{"compound": "GdC6N9", "space_group": "Cmcm, #63", "method": "DFT (r2SCAN)", "slope of Eg versus pressure [meV/GPa]": 101, "calculated ∂Eg/∂(ln V) [eV]": -2.01, "d ln M/d ln V": -0.01, "modulus of hydrostatic compression [GPa]": 20.0}
{"compound": "La8Ir4In", "space_group": "C2/m", "method": "DFT (r2SCAN)", "shear modulus G [GPa]": 15.0, "Young's modulus of elasticity [GPa]": 40.7, "Poisson's ratio": 0.36, "ρ [g/cm^3]": 8.22, "modulus of hydrostatic compression [GPa]": 46.0, "AU": 0.83}
{"compound": "cesium rubidium uranium fluoride (Cs2RbUF8)", "space_group": "I-4m2, #119", "method": "r2SCAN+U", "magnetization M [Bohr magnetons per atom]": 0.1}
{"compound": "barium strontium lead sulfide (BaSr2PbS4)", "space_group": "Imma, #74", "method": "r2SCAN+rVV10", "ΔE_hull [meV/atom]": 24, "cohesive energy [eV/atom]": 4.70, "ρ [g/cm^3]": 4.74, "formation energy E_f calculated with spin–orbit coupling (SOC) [eV/atom]": -1.975}
{"compound": "strontium magnesium iridium oxide (Sr2MgIrO6)", "space_group": "Fm-3m, #225", "method": "DFT (r2SCAN)", "ΔEf [eV/atom]": -2.3}
{"compound": "barium manganese scandium oxide (Ba2MnScO6)", "space_group": "Fm-3m, #225", "method": "r2SCAN+U", "absorption cross section per unit volume of a small sphere in water from 400 to 700 nm [μm²/μm³]": 1.9, "absorption cross section per unit volume of a small sphere in water from 700 to 1350 nm [μm²/μm³]": 3.3}
{"compound": "Sn3SbAs4", "space_group": "Cmmm", "method": "DFT (r2SCAN)", "N(EF) [per eV per atom]": 0.37}
{"compound": "lanthanum cobalt germanide (LaCo2Ge)", "space_group": "P6_3/mmc, #194", "method": "DFT (r2SCAN)", "spectral extent of optical hyperbolicity [eV]": 0.00, "mean interband ε″ (800–2500 nm)": 26}